MS-B86bl run on InAu2Sb in P-6m2, hexagonal, (11-20)-oriented surface, 4.3 Å thick (remark: doubtful: it includes the strain energy of another functional's geometry) finished: γ_surf = 0.5 J/m2
r2SCAN run on CaIn3Bi2 in C2/c, monoclinic, (001)-oriented surface, 8.9 Å thick (remark: doubtful: the cells may differ in a second way, such as a distortion that only some of them made, so their differences needn't come from the stated change) finished: γ_surf = 0.3 J/m2
SevenNet-l3i5 (machine-learned potential) run on Ta2Fe3Ga in P6_3/mmc, hexagonal, (10-10)-oriented surface, 12.5 Å thick finished: γ_surf = 2.2 J/m2
r2SCAN run on MgPd2Ag6 in C2/m, monoclinic, (001)-oriented surface, 12.0 Å thick finished: γ_surf = 1.1 J/m2
PBEsol run on Hf4AuZnN2 in P-6m2, hexagonal, (11-20)-oriented surface, 4.8 Å thick finished: γ_surf = 2.0 J/m2
PBEsol run on In4GaAsSb4 in R3m, rhombohedral, (11-20)-oriented surface, 9.0 Å thick finished: γ_surf = 0.4 J/m2
MACE-MPA-0 (machine-learned potential) run on CrRh5 in P-62m, hexagonal, (10-10)-oriented surface, 16.0 Å thick finished: γ_surf = 2.6 J/m2
PBEsol run on TmZnSn2 in P4/nmm, tetragonal, (100)-oriented surface, 4.4 Å thick finished: γ_surf = 0.9 J/m2
r2SCAN run on Pd5Te in C2/m, monoclinic, (010)-oriented surface, 11.9 Å thick finished: γ_surf = 1.5 J/m2
r2SCAN+rVV10 run on LaNi4In6 in I-42m, tetragonal, (100)-oriented surface, 10.0 Å thick (remark: doubtful: it includes the strain energy of another functional's geometry) finished: γ_surf = 1.6 J/m2
MACE-MPA-0 (machine-learned potential) run on NbW3Mo in Fmm2, orthorhombic, (010)-oriented surface, 9.0 Å thick finished: γ_surf = 3.0 J/m2
HSE06 run on SrPdNiGa5 in Imm2, orthorhombic, (010)-oriented surface, 17.8 Å thick (remark: doubtful: it includes the strain energy of another functional's geometry) finished: γ_surf = 1.1 J/m2
r2SCAN run on scandium sesquitelluride in C2/m, monoclinic, (010)-oriented surface, 6.1 Å thick finished: γ_surf = 0.4 J/m2
PET-OMat-S (machine-learned potential) run on Pd6Cu2Ge in C2/m, (001) surface, 15.4 Å film finished: γ_surf = 1.7 J/m2
PBEsol run on Ru3CoAl4 in I4/mmm, (100) surface, 8.3 Å film finished: γ_surf = 2.5 J/m2
r2SCAN+D3(BJ) run on Lu2ZrO5 in Cmcm, (001) surface, 10.7 Å film finished: γ_surf = 1.7 J/m2
PET-OMat-S (machine-learned potential) run on CoNi3 in P4/mmm, tetragonal, (110)-oriented surface, 5.2 Å thick finished: γ_surf = 2.5 J/m2
SevenNet-0 (machine-learned potential) run on K2TiF5 in Immm, (100) surface, 6.0 Å film finished: γ_surf = 0.4 J/m2
HSE06 run on W3GeSi5 in I4mm, tetragonal, (110)-oriented surface, 4.6 Å thick (remark: doubtful: it includes the strain energy of another functional's geometry) finished: γ_surf = 2.4 J/m2
GAM run on InGaF6 in R-3, rhombohedral, (11-20)-oriented surface, 12.9 Å thick (remark: doubtful: it includes the strain energy of another functional's geometry) finished: γ_surf = 0.7 J/m2
PBEsol run on Fr2KAlCl6 in Fm-3m, cubic, (110)-oriented surface, 7.5 Å thick finished: γ_surf = 0.2 J/m2
r2SCAN run on BaAuIn2Si in I4mm, tetragonal, (100)-oriented surface, 9.2 Å thick finished: γ_surf = 0.7 J/m2
PBEsol run on LaAu3Ge in Cm, (010) surface, 6.5 Å film finished: γ_surf = 1.1 J/m2
r2SCAN run on TiMnSb in P4/nmm, tetragonal, (001)-oriented surface, 6.0 Å thick finished: γ_surf = 0.6 J/m2
MACE-MPA-0+D3(BJ) (machine-learned potential) run on lutetium digermanate in C2/m, monoclinic, (110)-oriented surface, 5.4 Å thick finished: γ_surf = 1.3 J/m2
PET-MAD-S 1.6 (machine-learned potential) run on Ta3WMo2 in P4/mmm, (101) surface, 6.1 Å film finished: γ_surf = 3.4 J/m2
PBEsol run on In3Se in R-3m, rhombohedral, (10-10)-oriented surface, 6.8 Å thick finished: γ_surf = 0.4 J/m2
PBEsol run on Ta3W3Mo in R3m, (11-20) surface, 4.5 Å film finished: γ_surf = 3.1 J/m2
HISS run on Cd4HgSTe4 in R3m, rhombohedral, (11-20)-oriented surface, 4.5 Å thick (remark: doubtful: it includes the strain energy of another functional's geometry) finished: γ_surf = 0.2 J/m2
r2SCAN run on Sr2NiCu3Si2 in P3m1, trigonal, (11-20)-oriented surface, 10.2 Å thick finished: γ_surf = 1.1 J/m2
PBEsol run on layered LiMoO2 in R-3m, rhombohedral, (10-10)-oriented surface, 8.0 Å thick finished: γ_surf = 1.8 J/m2
PET-OMat-S (machine-learned potential) run on BaZn2Sb2 in P4/nmm, tetragonal, (100)-oriented surface, 12.6 Å thick finished: γ_surf = 0.3 J/m2